Simulation summary

Formula & System & Theory & Remark & Result \\
\hline
alpha-cristobalite SiO₂ (101) surface, single silanol coverage 4.9 /nm² & reaction O-MoCl4* + iPrOH → O-MoCl3(OiPr)* + HCl (co-reactant's ligand exchange; following O-H* + MoCl5 → O-MoCl4* + HCl; the grafted Mo is bonded to one O of the surface), in-plane supercell area 1.63 nm² & r2SCAN+rVV10 & - & lower limit of the transition-state imaginary frequency 124 cm⁻¹ \\
Si(100)-(2×1) with two Cl per dimer, one on each dimer atom & reaction SiHCl3 → SiHCl2* + Cl* (opening one of the surface's Si-Si bonds), in-plane cell area 1.18 nm² & r2SCAN+rVV10 & an unconfirmed saddle & TS imaginary frequency (lower bound) 235 cm⁻¹ \\